{"compound": "HfGe2 on a Si(110) substrate", "method": "r2SCAN with HSE06 band edges", "electron barrier [eV]": 0.441, "hole barrier [eV]": 0.678}
{"compound": "Na(100) on Ba2ZrO4(001)", "method": "r2SCAN+rVV10 with HSE06 band edges", "remark": "this method failed a lab check: a barrier's change between two metals on one substrate", "electron barrier [eV]": 0.847, "hole barrier [eV]": 3.76}
{"compound": "Ni(111) on La2SiO5(100) (X1 oxyorthosilicate structure)", "method": "r2SCAN+rVV10 with HSE06 band edges", "electron barrier [eV]": 2.74}
{"compound": "MnSi on a GaSb(100) substrate", "method": "r2SCAN with HSE06 band edges", "remark": "this method failed a lab check: a barrier's change between two contacts on one III–V crystal; this method failed a lab check: a barrier's change between two nitrides or other such compounds on Si or Ge", "electron barrier [eV]": 0.223, "hole barrier [eV]": 0.314}
{"compound": "Fm-3m Al(111) on P6322 BaAl2O4(0001)", "method": "r2SCAN+rVV10 with HSE06 band edges", "remark": "this method failed a lab check: a barrier's change between two metals on one substrate", "electron barrier [eV]": 0.613, "hole barrier [eV]": 5.02}
{"compound": "PrHg(110) on Dy2O3(110)", "method": "r2SCAN+rVV10 with HSE06 band edges", "remark": "this method failed a lab check: a barrier's change between two metals on one substrate; 4f levels left out", "electron barrier [eV]": 1.05, "hole barrier [eV]": 4.45}
{"compound": "Cmce Ga(001) on P63/mmc Na3P(0001)", "method": "r2SCAN+rVV10 with HSE06 band edges", "remark": "this method failed a lab check: a barrier's change between two metals on one substrate", "electron barrier [eV]": 0.256, "hole barrier [eV]": 0.901}
{"compound": "Cu(110) on Mg3P2(110)", "method": "r2SCAN+rVV10 with HSE06 band edges", "remark": "this method failed a lab check: a barrier's change between two metals on one substrate", "electron barrier [eV]": 0.306, "hole barrier [eV]": 1.93}
{"compound": "Ni3Sn4(001) on Cu2HgSiTe4(001)", "method": "r2SCAN+rVV10 with HSE06 band edges", "remark": "this method failed a lab check: a barrier's change between two metals on one substrate", "electron barrier [eV]": 0.168, "hole barrier [eV]": 0.525}
{"compound": "PtIn2(111) on Si(111)", "method": "r2SCAN+rVV10 with HSE06 band edges", "remark": "this method failed a lab check: a barrier's change between two metals on one substrate", "electron barrier [eV]": 0.788, "hole barrier [eV]": 0.328}
{"compound": "SrO(110)–Ni(111) interface", "method": "r2SCAN+rVV10 with HSE06 band edges", "electron barrier [eV]": 1.98}
{"compound": "I4/mmm In(101) on P63/mmc BN(0001)", "method": "r2SCAN+rVV10 with HSE06 band edges", "remark": "this method failed a lab check: a barrier's change between two metals on one substrate", "electron barrier [eV]": 2.46, "hole barrier [eV]": 3.05}
{"compound": "Fm-3m ZrB12(100) on Pnma Ba3GeO(010)", "method": "r2SCAN+rVV10 with HSE06 band edges", "remark": "this method failed a lab check: a barrier's change between two metals on one substrate", "electron barrier [eV]": 0.658, "hole barrier [eV]": -0.0773}
{"compound": "CaTiO3(001)–W(110) interface", "method": "r2SCAN+rVV10 with HSE06 band edges", "electron barrier [eV]": 0.0735}
{"compound": "ZnGa2O4(001)–Ru(0001) interface", "method": "r2SCAN+rVV10 with HSE06 band edges", "electron barrier [eV]": 1.07}
{"compound": "Ti(0001) on monoclinic Al2O3(100)", "method": "r2SCAN+rVV10 with HSE06 band edges", "remark": "this method failed a lab check: a barrier's change between two metals on one substrate", "electron barrier [eV]": 1.52, "hole barrier [eV]": 5.12}